Computed values

With r²SCAN, from the optical spectrum, we obtain for ordered Zr0.75Ti0.25N (space group R-3m, #166) a plasma energy of the free electrons of 7.05 eV.
Calculations on Sr2NbO4 (space group I4/mmm, #139) with r²SCAN, from the optical spectrum yield a plasma energy of the free electrons of 2.97 eV.
Calculations on Fe8Ga (space group I4/mmm, #139) with r²SCAN, from the optical spectrum yield a plasma energy of the free electrons of 5.50 eV.
With r²SCAN, from the optical spectrum, we obtain for NaWO3 (space group Pm-3m) a plasma energy of the free electrons of 5.40 eV.
With r²SCAN+rVV10, from the optical spectrum, we obtain for Ga3Te (space group R-3m, #166) a plasma energy of the free electrons of 7.48 eV.
Calculations on Sc3Ni2Ga9 (space group Immm, #71) with r²SCAN, from the optical spectrum yield a plasma energy of the free electrons of 3.77 eV.
With r²SCAN, from the optical spectrum, we obtain for CoPbGe (space group F-43m) a plasma energy of the free electrons of 3.90 eV.
Calculations on Co6H (space group P-31m, #162) (wavelength: 633, thickness: 10) with r²SCAN, from the optical spectrum yield a plasma energy of the free electrons of 5.20 eV.
With r²SCAN, from the optical spectrum, we obtain for TaZn2Ga (space group P4/mmm, #123) a plasma energy of the free electrons of 5.37 eV.
With r²SCAN, from the optical spectrum, we obtain for hexagonal Mn3Ge a plasma energy of the free electrons of 3.04 eV.
Calculations on HoIrSi3 (space group I4mm, #107) with r²SCAN, from the optical spectrum yield a plasma energy of the free electrons of 4.25 eV.
Calculations on ZrRhCu (space group Cmcm, #63) (wavelength: 633, thickness: 10) with PBEsol, from the optical spectrum yield a plasma energy of the free electrons of 3.97 eV.
With r²SCAN, from the optical spectrum, we obtain for rhombohedral Ni3C a plasma energy of the free electrons of 3.69 eV.
Calculations on ErCu2Ga2 (space group I4/mmm, #139) with r²SCAN, from the optical spectrum yield a plasma energy of the free electrons of 6.46 eV.
With r²SCAN, from the optical spectrum, we obtain for ZrNb3N4 (space group Pm-3m, #221) a plasma energy of the free electrons of 9.18 eV.
Calculations on MnAl2 (space group I4/mmm) with r²SCAN, from the optical spectrum yield a plasma energy of the free electrons of 4.65 eV.